Calculated properties

[PBEsol on HSE06 geometries] Ge, chromium in an interstitial position (Crᵢ), at the measured lattice, charge +1, spin 5/2, about Td symmetry, nucleus: Ge with 4 Ge at 2.45 to 2.51 Å and 1 Cr at 2.86 Å, 2.86 Å from the atom with the most spin, mean of 6 alike (remark: the isotropic part lacks core polarization): isotropic hyperfine coupling A_iso of the ⁷³Ge nucleus = -1.45 MHz, anisotropic ⁷³Ge hyperfine coupling constant b (A∥ = a + 2b) = -0.63 MHz